DFT results

DFT-PBEsol gives Cu2ZnGeS4 [Ama2] a V/N of 18 A^3/atom.